Computed values

- low-density amorphous InGaZnO4 (5.24 g/cm³), In atom (neighbours O at 2.09, 2.10, 2.15, 2.29, 2.29 and 2.43 Å; nearest metal Zn at 2.98 Å; 4.87 Å from the defect) at an O vacancy holding one H (charge 0; as H on metal; the missing O was bonded to 2 Ga and 1 Zn; nearest metals Ga at 1.8 Å, Ga at 2.0 Å, Zn at 2.3 Å, In at 3.4 Å and In at 3.9 Å): HSE06 on r²SCAN geometries (remark: not checked against measurements; a learned potential made the glass; it may ionize in a larger cell; this method's Ga and In couplings were 30 to 70% too small in two measured radicals; the isotropic part lacks core polarization; this form is never the stable one in HSE06) isotropic hyperfine constant A_iso of ¹¹⁵In 105 MHz, principal value of A(¹¹⁵In) with the smallest magnitude 103 MHz, second-strongest principal hyperfine coupling to the indium-115 nucleus 103 MHz, strongest principal hyperfine coupling to the indium-115 nucleus 111 MHz
- amorphous indium gallium zinc oxide with an atomic ratio of In:Ga:Zn = 3:1:2, In atom (neighbours O at 2.10, 2.11, 2.12 and 2.19 Å; nearest metal In at 2.94 Å; 2.21 Å from the defect) at an O vacancy holding one H (charge 0; as H on metal; the missing O was bonded to 3 In and 1 Ga; nearest metals In at 2.0 Å, Ga at 2.1 Å, In at 2.2 Å, In at 2.3 Å and Zn at 3.2 Å): HSE06 on r²SCAN geometries (remark: not checked against measurements; a learned potential made the glass; it may ionize in a larger cell; this method's Ga and In couplings were 30 to 70% too small in two measured radicals; the isotropic part lacks core polarization; this form is never the stable one in HSE06) isotropic hyperfine constant A_iso of ¹¹⁵In 2050 MHz, principal value of A(¹¹⁵In) with the smallest magnitude 1978 MHz, second-strongest principal hyperfine coupling to the indium-115 nucleus 1980 MHz, strongest principal hyperfine coupling to the indium-115 nucleus 2192 MHz
- amorphous indium gallium zinc oxide with an atomic ratio of In:Ga:Zn = 2:1:2, In atom (neighbours O at 2.08, 2.11, 2.12 and 2.18 Å; H at 2.04 Å; nearest metal Zn at 2.97 Å; 2.04 Å from the defect) at interstitial H (charge 0; as H on metal; nearest metals Zn at 1.7 Å, In at 2.0 Å, Zn at 3.1 Å, In at 3.2 Å and Ga at 3.3 Å): LAK on r²SCAN geometries (remark: a learned potential made the glass; the structure isn't a minimum in HSE06; the isotropic part lacks core polarization; this form is never the stable one in HSE06) isotropic hyperfine constant A_iso of ¹¹⁵In -108 MHz, principal value of A(¹¹⁵In) with the smallest magnitude -75.0 MHz, second-strongest principal hyperfine coupling to the indium-115 nucleus -121 MHz, strongest principal hyperfine coupling to the indium-115 nucleus -129 MHz
- In-Zn-O in the amorphous phase (In:Zn at. ratio 1:1), In atom (neighbours O at 2.15, 2.16, 2.20, 2.25, 2.25 and 2.27 Å; nearest metal Zn at 3.02 Å; 3.97 Å from the defect) at interstitial H (charge 0; as H on metal; nearest metals Zn at 1.6 Å, Zn at 1.9 Å, In at 2.4 Å, Zn at 3.1 Å and Zn at 3.2 Å): HSE06 on r²SCAN geometries (remark: a learned potential made the glass; the structure isn't a minimum in HSE06; this method's Ga and In couplings were 30 to 70% too small in two measured radicals; the isotropic part lacks core polarization; this form is never the stable one in HSE06) isotropic hyperfine constant A_iso of ¹¹⁵In -51.2 MHz, principal value of A(¹¹⁵In) with the smallest magnitude -49.9 MHz, second-strongest principal hyperfine coupling to the indium-115 nucleus -51.5 MHz, strongest principal hyperfine coupling to the indium-115 nucleus -52.1 MHz
- amorphous indium gallium zinc oxide with an atomic ratio of In:Ga:Zn = 1:2:1, In atom (neighbours O at 2.08, 2.14, 2.19, 2.21 and 2.35 Å; nearest metal Ga at 2.98 Å; 2.35 Å from the defect) at an O vacancy (charge +1; the missing O was bonded to 1 In, 2 Ga and 1 Zn; nearest metals Ga at 1.9 Å, Zn at 2.0 Å, In at 2.3 Å, Ga at 2.5 Å and Ga at 3.1 Å): r2SCAN meta-GGA (remark: not checked against measurements; a learned potential made the glass; this method's Ga and In couplings were 30 to 70% too small in two measured radicals; the isotropic part lacks core polarization; this form is never the stable one in HSE06) isotropic hyperfine constant A_iso of ¹¹⁵In 473 MHz, principal value of A(¹¹⁵In) with the smallest magnitude 457 MHz, second-strongest principal hyperfine coupling to the indium-115 nucleus 458 MHz, strongest principal hyperfine coupling to the indium-115 nucleus 505 MHz
- amorphous In-Ga-Zn oxide (In:Ga:Zn = 1:4:1), In atom (neighbours O at 2.10, 2.13, 2.13, 2.16 and 2.27 Å; nearest metal Ga at 3.26 Å; 5.17 Å from the defect) at an O vacancy (charge +1; the missing O was bonded to 1 Ga and 2 Zn; nearest metals Zn at 1.6 Å, Ga at 2.0 Å, Zn at 2.2 Å, Ga at 3.2 Å and In at 3.6 Å): HSE06 on r²SCAN geometries (remark: not checked against measurements; a learned potential made the glass; this method's Ga and In couplings were 30 to 70% too small in two measured radicals; the isotropic part lacks core polarization; this form is never the stable one in HSE06) isotropic hyperfine constant A_iso of ¹¹⁵In 67.2 MHz, principal value of A(¹¹⁵In) with the smallest magnitude 64.1 MHz, second-strongest principal hyperfine coupling to the indium-115 nucleus 64.4 MHz, strongest principal hyperfine coupling to the indium-115 nucleus 73.0 MHz
- amorphous In-Ga-Zn oxide (In:Ga:Zn = 2:1:3), In atom (neighbours O at 2.07, 2.09 and 2.12 Å; nearest metal In at 3.22 Å; 1.4 Å from the defect) with the most spin in its sphere at an O vacancy (charge +1; the missing O was bonded to 1 In and 2 Zn; nearest metals In at 1.4 Å, Zn at 2.5 Å, Zn at 2.8 Å, In at 3.0 Å and Zn at 3.2 Å): LAK on r²SCAN geometries (remark: not checked against measurements; a learned potential made the glass; the isotropic part lacks core polarization; this form is never the stable one in HSE06) isotropic hyperfine constant A_iso of ¹¹⁵In 4194 MHz, principal value of A(¹¹⁵In) with the smallest magnitude 4094 MHz, second-strongest principal hyperfine coupling to the indium-115 nucleus 4095 MHz, strongest principal hyperfine coupling to the indium-115 nucleus 4394 MHz
- amorphous indium gallium zinc oxide with an atomic ratio of In:Ga:Zn = 4:1:1, In atom (neighbours O at 2.12, 2.14, 2.18, 2.19, 2.20 and 2.28 Å; nearest metal In at 3.13 Å; 2.72 Å from the defect) at interstitial H (charge 0; as H on metal; nearest metals Zn at 1.7 Å, In at 2.7 Å, In at 2.7 Å, In at 2.8 Å and In at 3.0 Å): LAK on r²SCAN geometries (remark: a learned potential made the glass; the isotropic part lacks core polarization; this form is never the stable one in HSE06) isotropic hyperfine constant A_iso of ¹¹⁵In -68.7 MHz, principal value of A(¹¹⁵In) with the smallest magnitude -66.2 MHz, second-strongest principal hyperfine coupling to the indium-115 nucleus -67.8 MHz, strongest principal hyperfine coupling to the indium-115 nucleus -72.1 MHz
- In-Ga-O in the amorphous phase (In:Ga at. ratio 1:2), In atom (neighbours O at 2.09, 2.15, 2.18 and 2.20 Å; nearest metal Ga at 3.23 Å; 1.9 Å from the defect) with the most spin in its sphere at an O vacancy (charge +1; the missing O was bonded to 1 In and 2 Ga; nearest metals In at 1.9 Å, Ga at 1.9 Å, Ga at 2.3 Å, Ga at 3.1 Å and Ga at 3.7 Å): HSE06 on r²SCAN geometries (remark: not checked against measurements; a learned potential made the glass; this method's Ga and In couplings were 30 to 70% too small in two measured radicals; the isotropic part lacks core polarization; this form is never the stable one in HSE06) isotropic hyperfine constant A_iso of ¹¹⁵In 2368 MHz, principal value of A(¹¹⁵In) with the smallest magnitude 2300 MHz, second-strongest principal hyperfine coupling to the indium-115 nucleus 2304 MHz, strongest principal hyperfine coupling to the indium-115 nucleus 2500 MHz
- amorphous In-Zn oxide (In:Zn = 1:3), In atom (neighbours O at 2.10, 2.13, 2.16, 2.20, 2.21 and 2.30 Å; nearest metal Zn at 2.94 Å; 3.99 Å from the defect) at interstitial H (charge 0; as H on metal; nearest metals Zn at 1.6 Å, Zn at 1.7 Å, Zn at 2.8 Å, In at 2.9 Å and Zn at 3.4 Å): LAK on r²SCAN geometries (remark: a learned potential made the glass; the structure isn't a minimum in HSE06; the isotropic part lacks core polarization; this form is never the stable one in HSE06) isotropic hyperfine constant A_iso of ¹¹⁵In -60.1 MHz, principal value of A(¹¹⁵In) with the smallest magnitude -58.9 MHz, second-strongest principal hyperfine coupling to the indium-115 nucleus -59.9 MHz, strongest principal hyperfine coupling to the indium-115 nucleus -61.4 MHz
- amorphous In-Ga-Zn oxide (In:Ga:Zn = 2:1:1), In atom (neighbours O at 2.12, 2.16, 2.20, 2.22, 2.23 and 2.30 Å; nearest metal Zn at 2.89 Å; 4.72 Å from the defect) at an O vacancy (charge +1; the missing O was bonded to 1 In, 2 Ga and 1 Zn; nearest metals Ga at 1.8 Å, Ga at 1.9 Å, In at 2.2 Å, Zn at 2.2 Å and In at 3.7 Å): LAK on r²SCAN geometries (remark: not checked against measurements; a learned potential made the glass; the isotropic part lacks core polarization; this form is never the stable one in HSE06) isotropic hyperfine constant A_iso of ¹¹⁵In 65.8 MHz, principal value of A(¹¹⁵In) with the smallest magnitude 63.6 MHz, second-strongest principal hyperfine coupling to the indium-115 nucleus 63.8 MHz, strongest principal hyperfine coupling to the indium-115 nucleus 70.0 MHz
- amorphous In-Zn oxide (In:Zn = 2:1), In atom (neighbours O at 2.08, 2.14, 2.15, 2.16, 2.19 and 2.54 Å; nearest metal In at 3.07 Å; 5.44 Å from the defect) at an O vacancy (charge +1; the missing O was bonded to 4 In; nearest metals In at 2.0 Å, In at 2.3 Å, In at 2.4 Å, In at 2.8 Å and Zn at 3.7 Å): LAK on r²SCAN geometries (remark: not checked against measurements; a learned potential made the glass; the structure isn't a minimum in HSE06; it may ionize in a larger cell; the isotropic part lacks core polarization; this form is never the stable one in HSE06) isotropic hyperfine constant A_iso of ¹¹⁵In 49.5 MHz, principal value of A(¹¹⁵In) with the smallest magnitude 47.5 MHz, second-strongest principal hyperfine coupling to the indium-115 nucleus 47.6 MHz, strongest principal hyperfine coupling to the indium-115 nucleus 53.4 MHz
- amorphous In-Zn oxide (In:Zn = 1:2), In atom (neighbours O at 2.09, 2.15, 2.20, 2.25, 2.33 and 2.35 Å; nearest metal Zn at 3.20 Å; 3.96 Å from the defect) at interstitial H (charge 0; as H on metal; nearest metals Zn at 1.8 Å, Zn at 2.0 Å, In at 2.2 Å, Zn at 3.1 Å and Zn at 3.1 Å): HSE06 on r²SCAN geometries (remark: a learned potential made the glass; the structure isn't a minimum in HSE06; this method's Ga and In couplings were 30 to 70% too small in two measured radicals; the isotropic part lacks core polarization; this form is never the stable one in HSE06) isotropic hyperfine constant A_iso of ¹¹⁵In -44.2 MHz, principal value of A(¹¹⁵In) with the smallest magnitude -43.9 MHz, second-strongest principal hyperfine coupling to the indium-115 nucleus -44.2 MHz, strongest principal hyperfine coupling to the indium-115 nucleus -44.5 MHz
- amorphous indium gallium zinc oxide with an atomic ratio of In:Ga:Zn = 2:3:1, In atom (neighbours O at 2.17, 2.18, 2.19, 2.21 and 2.36 Å; H at 1.98 Å; nearest metal In at 2.98 Å; 1.98 Å from the defect) at an O vacancy holding one H (charge 0; as H on metal; the missing O was bonded to 1 In and 2 Ga; nearest metals Ga at 1.8 Å, Ga at 1.9 Å, In at 2.2 Å, Ga at 3.5 Å and Ga at 3.8 Å): HSE06 on r²SCAN geometries (remark: not checked against measurements; a learned potential made the glass; this method's Ga and In couplings were 30 to 70% too small in two measured radicals; the isotropic part lacks core polarization; this form is never the stable one in HSE06) isotropic hyperfine constant A_iso of ¹¹⁵In 208 MHz, principal value of A(¹¹⁵In) with the smallest magnitude 198 MHz, second-strongest principal hyperfine coupling to the indium-115 nucleus 198 MHz, strongest principal hyperfine coupling to the indium-115 nucleus 229 MHz